Computed values

| Formula | Symmetry | Method | K_0 [GPa] |
|---|---|---|---|
| Mg3ZnSe4 | P-43m | GGA-PBEsol | 52 |
| Na3SI | Pm-3m | GGA-PBE | 19 |